| Crystal | Space group | Theory | Electron effective mass m* [m₀] |
|---|---|---|---|
| MgZnSeTe | Cc | BEEF-vdW | 0.14 |
| triclinic AuCuInGaTe3Se | P1, no. 1 | HSE06 | 0.07 |
| monoclinic Na3Li2InO4 | C2, no. 5 | PBEsol | 0.39 |
| InScAl3N5 | R3m | MN15-L | 0.30 |